Formula; Symmetry; Case; Method; Result
Ba2MgBi2; Cmc21; -; r2SCAN+D4+SOC; mean electron effective mass 0.11 electron masses
MoFe2B4; Immm; (001) surface, 6.3 Å film; PBEsol; work function 4.6 eV
calcium hexafluorotitanate; No. 225; O_F defect, 1 out of 24; PBEsol; "net spin moment of the cell 1 μB; largest spin moment on one atom 0.510 μB"
Sc2Au3In; P-3m1; neutral Au-on-In antisite, 36-atom cell; r2SCAN+SOC; density of states within about 0.4 eV of the Fermi level 0.480 states/eV per atom
(0 0 1)-oriented Ta2Ru surface; No. 139; 14.5-Å-thick slab; HSE06; density of states within about 0.2 eV of the Fermi level 0.918 states/eV per atom
Zr7Te; No. 225; P_Te defect, 1 out of 4; r2SCAN-L; density of states within about 0.4 eV of the Fermi level 1.197 states/eV per atom
Bi3Se4; No. 166; -; LDA; density of states within about 0.2 eV of the Fermi level 0.425 states/eV per atom
Ba3NbFe2O9; No. 164; neutral V_Fe defect, 30-atom supercell, elemental reference states; r2SCAN+rVV10; formation energy 5.3 eV